Calculated properties

Within r2SCAN+rVV10, Sr5Ta6O20 (Cm) is found to have a calculated density of 7.15 g/cm³, a decomposition energy (negative if stable) of 22 meV per atom and a cohesive energy per atom of 7.11 eV/atom.